According to revPBE, Na2AgSbO4 (space group P-6m2, No. 187) has a DOS within ~0.2 eV of EF of 0.253 states/eV per atom. According to r2SCAN, TiSiC2 (space group P3m1, No. 156) has a lowest zone-center optical phonon frequency (negative if imaginary) of 101.0 1/cm, a ⟨ε∞⟩ of 11.24 and an isotropically averaged refractive index n(λ → ∞) of 3.353. According to PBEsol, Ta3Nb5N8 (space group Pm, No. 6) (at 16 gigapascals) has a maximum first-shell bond length around nitrogen of 2.181 angstrom and a volume change of -4.101 %. At the r2SCAN level, Pb3ZrTi2O9 (space group Pmm2, No. 25) ((010) biaxial strain, ε∥ = +3%, ε⊥ = 0) (remark: doubtful) shows a hole eff. mass (directional harmonic avg.) of 0.601 m₀. At the PBEsol level, ScRh6C2S2 (space group Pm, No. 6) (+2% equibiaxial strain in (100)) shows an a-axis length of 6.516 angstrom, a b-axis length of 3.307 angstrom, a c-axis length of 7.234 angstrom, a density of 8.620 g/cm3, an average nearest-neighbour interatomic distance of 2.087 angstrom and a minimum first-shell distance around Sc of 2.420 angstrom. Experimentally, LaFeO3 (orthorhombic, Pnma) at ambient pressure has a density of 6.63 g/cm³. At the PBEsol level, rhombohedral LaFeO3 (at 4 gigapascals) shows an a-axis length of 5.514 angstrom, a c-axis length of 13.15 angstrom, a density of 6.982 g/cm3, an average nearest-neighbour interatomic distance of 2.051 angstrom, a minimum first-shell distance around La of 2.370 angstrom and a maximum first-shell bond length around lanthanum of 2.370 angstrom. According to PBEsol, InGaPSb (space group Cm, No. 8) (uniaxially strained by -0.8% along [001]) has an a-axis length of 14.02 angstrom, a b-axis length of 4.243 angstrom, a c-axis length of 11.91 angstrom, a density of 5.246 g/cm3, an average nearest-neighbour interatomic distance of 2.480 angstrom and a minimum first-shell distance around Sb of 2.609 angstrom. According to MACE-MPA-0 (machine-learned potential), Ti4In2CO (space group P-3m1, No. 164) has an isotropic shear modulus μ (Hill approximation) of 64.26 GPa, a VRH Young's modulus of 166.8 GPa, a C11 of 212.2 GPa, a C12 of 90.10 GPa, a C13 of 95.54 GPa and a C33 of 254.0 GPa. At the PBE+D3(BJ) level, NbW2MoSe8 (space group Pmm2, No. 25) (uniaxially strained by -3.6% along [001], zero transverse strain) shows an average nearest-neighbour interatomic distance of 2.518 angstrom, a minimum first-shell distance around W of 2.509 angstrom and a maximum first-shell bond length around tungsten of 2.539 angstrom. According to PBEsol, Ta3Nb2Ru5 (space group P4/mmm, No. 123) (-1% equibiaxial strain in (110)) has an out-of-plane strain normal to (110) of 1.252 %. At the PBE level, Al2AsSb (space group P-4m2, No. 115) shows a lowest zone-center optical phonon frequency (negative if imaginary) of 79.22 1/cm. According to SCAN, LiTi3Se6 (space group P-3m1, No. 164) (+1.2% equibiaxial strain in (0001)) has a DOS within ~0.2 eV of EF of 0.419 states/eV per atom.